First-principles data

Task: estimate the r²SCAN result for Be on In's site in zinc-blende InP (space group F-43m) (charge -1) (remark: such values missed their lab check, which had only other elements; one k-point can split like atoms by about 0.3 eV).
Answer: initial-state P 2p core-level binding-energy shift relative to the perfect crystal, averaged over 4 atoms 2.2 Å from the defect center -0.40 eV, initial-state In 3d core-level binding-energy shift relative to the perfect crystal, averaged over 11 atoms 4.1 Å from the defect center -0.24 eV and initial-state P 2p core-level binding-energy shift relative to the perfect crystal, averaged over 4 atoms 4.9 Å from the defect center -0.26 eV